Calculated properties

Within HSE06, Cu2Ga2Sn (P-3m1) is found to have a DOS near E_F (about ±0.2 eV) of 0.233 states/eV per atom.
Mo2ReSSe5 (Cm) (-1.6% biaxial strain in the (001) plane) was studied in HSE06+D3(BJ), where its DOS near E_F (about ±0.2 eV) equals 0.276 states/eV per atom, its E_strain equals 5.952 meV/atom and its ⟨σ_∥⟩ (tension positive) equals -3.455 GPa.
GeTaSi2C3Sn (No. 8) was studied in HSE06, where its DOS near E_F (about ±0.2 eV) equals 0.280 states/eV per atom.
Lu5N4 (R-3m) (on the lattice of Sc5N4) was studied in optB88-vdW, where its DOS near E_F (about ±0.2 eV) equals 0.248 states/eV per atom.
Within PBEsol, CuGaAl (No. 216) is found to have a DOS near E_F (about ±0.2 eV) of 0.277 states/eV per atom, an average electron speed at the Fermi level of 11.79 10⁵ m/s, an isotropic shear modulus μ (Hill approximation) of 47.53 GPa, a Young's modulus (Voigt–Reuss–Hill average) of 123.2 GPa, an elastic constant C11 of 146.7 GPa and an elastic constant C12 of 77.27 GPa.
CoCuPd8 (Cmmm) (at 9 GPa) was studied in GAM, where its DOS near E_F (about ±0.2 eV) equals 1.454 states/eV per atom, its spin polarisation in the vicinity of the Fermi level equals -64.35 % and its maximum local spin moment equals 2.250 μB.
Within HSE12, Ga4AlN4As (No. 119) (P = 5 GPa) is found to have a DOS near E_F (about ±0.2 eV) of 0.032 states/eV per atom.
CuInSb (No. 11) was studied in HSEsol, where its DOS near E_F (about ±0.2 eV) equals 0.339 states/eV per atom.
Within HSE06, Ag5Al (No. 123) (P = 3 GPa) is found to have a DOS near E_F (about ±0.2 eV) of 0.241 states/eV per atom.
hcp silver (No. 194) ([11-20]–[0001] shear strain: +2.25%) was studied in PBEsol, where its DOS near E_F (about ±0.2 eV) equals 0.281 states/eV per atom, its average electron speed at the Fermi level equals 13.24 10⁵ m/s, its E_strain equals 0.413 meV/atom and its shear stress τ equals 0.563 GPa.
AlCoF6 (No. 148) was studied in LDA, where its DOS near E_F (about ±0.2 eV) equals 0.888 states/eV per atom, its spin polarisation in the vicinity of the Fermi level equals -100 % and its maximum local spin moment equals 3.099 μB.
Within PBEsol, Sc3GeSe2 (No. 71) (uniaxial strain ∥ [100]: -3%) is found to have a DOS near E_F (about ±0.2 eV) of 0.341 states/eV per atom, an E_strain of 6.727 meV/atom and a σ_uniaxial (tensile > 0) of -3.514 GPa.
Within PBEsol, HfMo3N4 (No. 221) is found to have a DOS near E_F (about ±0.2 eV) of 0.731 states/eV per atom.
LaTi2Ga2 (I4/mmm) was studied in r2SCAN+rVV10, where its DOS near E_F (about ±0.2 eV) equals 0.772 states/eV per atom, its spin polarisation in the vicinity of the Fermi level equals 7.92 % and its maximum local spin moment equals 0.948 μB.
HfZrRuZn (No. 139) (lattice fixed to that of HfNbRuZn) was studied in r2SCAN+SOC, where its DOS near E_F (about ±0.2 eV) equals 0.287 states/eV per atom.
AlB3Sb3As (No. 6) was studied in HLE17, where its DOS near E_F (about ±0.2 eV) equals 0.019 states/eV per atom.